DFT results

Q: What does HSE06 give for sodium silver oxide (NaAgO2) (C2/m)?
A: The computed E_g (direct) is 2.67 eV.

Q: What does PBE give for intermetallic YFe3Rh2 (P6/mmm)?
A: The enthalpy of formation is -0.2 eV/atom.